Formula; Symmetry; Functional; Result
RhCuGa₆; Cmmm, no. 65; r2SCAN meta-GGA; "ħω_p 6.16 eV; Fermi velocity v_F (rms) 8.01 ×10⁵ m/s; ρ·λ 11.0 ×10⁻¹⁶ Ω m²; minimum unscreened plasma frequency 4.87 eV; largest principal plasma frequency 7.07 eV; ρλ product along the best axis 8.89 ×10⁻¹⁶ Ω m²"
RhZnSn; P4/nmm, no. 129; r2SCAN meta-GGA; "ħω_p 5.84 eV; Fermi velocity v_F (rms) 7.35 ×10⁵ m/s; ρ·λ 11.0 ×10⁻¹⁶ Ω m²; minimum unscreened plasma frequency 5.49 eV; largest principal plasma frequency 6.02 eV; ρλ product along the best axis 10.4 ×10⁻¹⁶ Ω m²"
Na₄CuTeO₆; C2/c, no. 15; r2SCAN+U; "number of electrons in occupied 2p states per O atom 5.2; oxygen 2p band centre (filled states only, valence band top at zero) -2.40 eV"
LaSc2MgPt2; P-3m1; r2SCAN meta-GGA; "reflectivity at 450 nm 43 %; reflectivity at 550 nm 56 %; reflectivity at 633 nm 54 %; reflectivity at 650 nm 55 %"
KCd₄Sb₃; R-3m, no. 166; r2SCAN+rVV10; "reflection dip wavelength λ_dip 700 nm; R_min at the reflectivity dip 37 %"
MgCo6AsP3; Amm2; r2SCAN meta-GGA; density of states at the Fermi level 0.40 per eV per atom
Cs₂Na₂NpSe₄; C2/m, no. 12; HSE06 hybrid DFT; calculated minimum direct band gap 2.26 eV
LaSn₂S₄; Cmcm, no. 63; r2SCAN+rVV10; density of states at the Fermi level 0.43 per eV per atom
LaAg2Sn; Fm-3m; r2SCAN meta-GGA; ΔH_f -0.41 eV per atom
Y₅Te₆; C2/m, no. 12; r2SCAN+rVV10; density of states at the Fermi level with spin-orbit coupling 0.44 per eV per atom
Sr₂Pd₄Si₃; Cmce, no. 64; r2SCAN meta-GGA; "4d-projected local density of states at the Fermi level per eV per strontium atom 0.39; 4d-projected local density of states at the Fermi level per eV per palladium atom 0.28; 3p-projected local density of states at the Fermi level per eV per silicon atom 0.54"
CaAuSi; P-6m2, no. 187; r2SCAN meta-GGA; "absorption cross section per unit volume of a small sphere in water from 400 to 700 nm 26 μm²/μm³; absorption cross section per unit volume of a small sphere in water from 700 to 1350 nm 11 μm²/μm³"
6H-lead(II) iodide; -; r2SCAN shifted to the HSE06 gap + SOC; "calculated absorption onset energy minus bandgap 0.05 eV; lowest photon energy with direct absorption coefficient α_dir ≥ 10 μm⁻¹ 2.67 eV; linear absorption coefficient (direct transitions, 589 nm) 0.98 per μm; η_max of an ideal 0.5 μm thick solar cell (direct transitions only) 19.7 %"
TaMnNi₁₄; P4/mmm, no. 123; r2SCAN meta-GGA; "size of the spin moment per tantalum atom with spin-orbit interaction included 0.17 μ_B; size of the spin moment per manganese atom with spin-orbit interaction included 3.64 μ_B; total spin moment (SOC included) 10.92 μB per formula unit"
CaPtZn₃; Cmcm, no. 63; r2SCAN meta-GGA; ΔH_f -0.52 eV per atom
Ca₂Zn₄InAl₃; P-4m2, no. 115; r2SCAN meta-GGA; "principal EFG component V_zz at the Ca site 1.17 ×10²¹ V/m²; electric field gradient asymmetry η at the calcium nucleus 0.14; magnitude of C_Q(Ca) 1.15 MHz; highest Ca NQR frequency 0.246 MHz; principal EFG component V_zz at the In site -3.89 ×10²¹ V/m²; electric field gradient asymmetry η at the indium nucleus 0.00"
Egyptian blue; P4/ncc, no. 130; r2SCAN meta-GGA; magnetization M 0.06 Bohr magnetons per atom
La3Ir2Pd2Si4; Immm; r2SCAN meta-GGA; V/N 19.9 Å³ per atom
HoCu2Ge2; I4/mmm; r2SCAN meta-GGA; "absorption cross section per unit volume of a small sphere in water from 400 to 700 nm 16 μm²/μm³; absorption cross section per unit volume of a small sphere in water from 700 to 1350 nm 5.4 μm²/μm³"
IrZn; P-6m2; r2SCAN meta-GGA; "unscreened free-electron (Drude) plasma energy 7.22 eV; lowest bare plasma energy over all polarisations 6.42 eV; lowest plasmon energy ħω_pl 14.46 eV; localised surface plasmon Q factor (−ε_1/ε_2) for 633 nm light 0.04; solar-weighted absorptance of an optically thick sample 35 %; daylight transmittance of a 10 nm film 24 %"
NaAgZrTe₃; P2₁/m, no. 11; r2SCAN + SOC; "valence-band spin splitting Δ_v 0.00 meV; linear spin-splitting coefficient for holes 0.00 eV Å; spin-splitting energy ΔE (CB) 0.00 meV; coefficient α of the linear-in-k spin splitting in the conduction band 0.00 eV Å"
Mg₂IrSn; P6₃/mmc, no. 194; r2SCAN meta-GGA; "Re ε_r at 633 nm wavelength -0.51; ε_2 at 633 nm 14"
Ca2AlMoO5; Cc; r2SCAN+U; magnetization M 0.00 Bohr magnetons per atom
LiBaGaF₆; P312, no. 149; r2SCAN meta-GGA; "distance to the convex hull 14 meV per atom; E_coh 4.74 eV per atom; crystal density 4.17 g/cc"